1. AlNi in P2₁3, #198: optB88-vdW (remark: doubtful: it includes the strain energy of another functional's geometry) total energy with respect to the CsCl structure type 22.36 meV atom⁻¹
2. VNi in Amm2: SevenNet-0 (machine-learned potential) total energy with respect to the CsCl structure type -118.6 meV atom⁻¹